{"compound": "Ti₃TaSi₃Ge", "space_group": "Pmm2", "system": "indium incorporated on the germanium sublattice, 1 out of 4", "method": "r²SCAN", "D(E) averaged from about 0.4 eV below to about 0.4 eV above EF [states/eV per atom]": 0.538}
{"compound": "ordered Ga₀.₅Sc₀.₅N", "space_group": "P-4m2", "system": "neutral nitrogen vacancy, supercell of 32 atoms", "method": "GGA-PBE", "average outward displacement of the defect's nearest neighbors [Å]": -0.055, "greatest distance moved by any host atom [Å]": 0.134}
{"compound": "bridgmanite (MgSiO₃)", "system": "(001)-oriented surface, thickness t = 4.8 Å", "method": "GGA-PBEsol", "electron affinity [eV]": 2.43}
{"compound": "Pt₆Si₂Ge", "space_group": "P-6", "method": "rSCAN", "calculated VBM–CBM gap [eV]": 0.00}
{"compound": "Ga₂CS", "space_group": "R3m", "system": "(11-20)-oriented surface, thickness t = 8.8 Å", "method": "PBE+D3(BJ)", "VBM depth below vacuum [eV]": 5.02}
{"compound": "FeMg₃F₈", "space_group": "Cmmm", "system": "neutral fluorine vacancy (site 1 of 3), supercell of 24 atoms", "method": "GGA-PBEsol", "total spin magnetic moment of the cell [μB]": 7, "highest spin magnetic moment among all atomic sites [μB]": 3.600}
{"compound": "TaTiC₂", "space_group": "Pmmn", "system": "vanadium incorporated on the titanium sublattice, 1 out of 8", "method": "r²SCAN", "lattice constant a [Å]": 3.108, "lattice parameter b [Å]": 4.393, "c-axis length [Å]": 6.205, "average distance from the dopant site to its 6 nearest neighbors [Å]": 2.183, "relative change in mean atomic volume [%]": -0.586}
{"compound": "ordered YTa₀.₅Nb₀.₅O₄", "space_group": "P1", "method": "r²SCAN+rVV10", "formation enthalpy [eV/atom]": -3.48}
{"compound": "NiPdPtFe₃", "space_group": "Amm2", "method": "MACE-MPA-0 (machine-learned potential)", "bulk elastic modulus [GPa]": 177}
{"compound": "Ti₃Se₂Te₄", "space_group": "P3m1", "system": "chlorine incorporated on the selenium sublattice (site 1 of 2), 1 out of 8", "method": "PBE+D3(BJ)", "lattice constant a [Å]": 3.618, "c-axis length [Å]": 18.83, "average distance from the dopant site to its 3 nearest neighbors [Å]": 2.532, "relative change in mean atomic volume [%]": 0.195}
{"compound": "ordered W₀.₃₇₅Mo₀.₆₂₅", "space_group": "Pmmm", "system": "neutral tungsten vacancy (next to 6 Mo and 2 W), 32-site supercell, μ_W at the W-rich limit", "method": "GGA-PBEsol", "remark": "doubtful: it includes the strain energy of another functional's geometry", "ΔEf [eV]": 3.64}
{"compound": "tetragonal MgH₂", "system": "(100)-oriented surface, thickness t = 6.7 Å", "method": "GGA-PBEsol", "calculated Eg (direct) [eV]": 3.268}
{"compound": "Sn₃CGe₂", "space_group": "P3m1", "method": "r²SCAN", "remark": "doubtful", "D(E) averaged from about 0.2 eV below to about 0.2 eV above EF [states/eV per atom]": 0.096}
{"compound": "TiTaO₄", "space_group": "Cmmm", "method": "GGA-PBE", "lattice constant a [Å]": 6.678, "lattice parameter b [Å]": 6.814, "c-axis length [Å]": 3.022, "ρ_calc [g/cm³]": 7.072, "average nearest-neighbor distance [Å]": 2.018, "mean Ta–neighbor distance (6 nearest neighbors) [Å]": 2.025}
{"compound": "rock-salt BaTe", "space_group": "Fm-3m", "system": "(110)-oriented surface, thickness t = 22.6 Å", "method": "GGA-PBE", "VBM depth below vacuum [eV]": 3.96, "experiment": "BaTe (cubic, Fm-3m): ionisation energy = 4.8 eV (298 K, photoelectric threshold)"}
{"compound": "Sc2Se2Te", "space_group": "R-3m", "system": "sheet, 3 layers", "method": "rVV10", "average nearest-neighbor distance [Å]": 2.725, "out-of-plane distance between the outermost atoms [Å]": 25.86, "average interlayer distance d [Å]": 9.653}
{"compound": "Ga3P2As", "space_group": "P3m1", "system": "neutral As-on-P antisite (site 2 of 2), 24-atom cell", "method": "GGA-PBEsol", "calculated max. energy gap near EF [eV]": 1.157, "calculated HOMO-LUMO energy gap ΔEHL [eV]": 1.157}
{"compound": "ordered MgGe₀.₅Si₀.₅N₂", "space_group": "Pc", "system": "carbon incorporated on the nitrogen sublattice (site 2 of 4), 1 out of 16", "method": "LDA", "remark": "doubtful: it includes the strain energy of another functional's geometry", "energy of substitution [eV]": 4.44}
{"compound": "rock-salt TiN", "space_group": "Fm-3m", "system": "(001)-oriented surface, thickness t = 12.6 Å", "method": "RPBE", "D(E) averaged from about 0.2 eV below to about 0.2 eV above EF [states/eV per atom]": 0.357}
{"compound": "ordered Zr₀.₅Ti₀.₅O₂", "space_group": "I-4m2", "system": "(100)-oriented surface, thickness t = 3.9 Å", "method": "GGA-PBEsol", "remark": "doubtful: it includes the strain energy of another functional's geometry", "surface energy σ [J/m²]": 0.72}
{"compound": "ZrNbC2", "space_group": "R-3m", "system": "neutral C vacancy, 28-atom cell, from the pure elements", "method": "GGA-PBEsol", "ΔEf [eV]": 0.51}
{"compound": "trirutile Ta₂CoO₆", "method": "HSE", "magnetization M [μB/atom]": 0.33}
{"compound": "fluorite-type CuAl₂", "space_group": "Fm-3m", "system": "(111)-oriented surface, thickness t = 9.9 Å", "method": "r²SCAN", "average nearest-neighbor distance [Å]": 2.455, "film thickness (nucleus to nucleus) [Å]": 7.898, "closest atom–atom distance [Å]": 2.426}
{"compound": "ZnSiN₂", "space_group": "P3m1", "system": "aluminum incorporated on the zinc sublattice, 1 out of 9", "method": "GGA-PBE", "lattice constant a [Å]": 3.082, "c-axis length [Å]": 5.226, "average distance from the dopant site to its 4 nearest neighbors [Å]": 1.889, "relative change in mean atomic volume [%]": -0.205}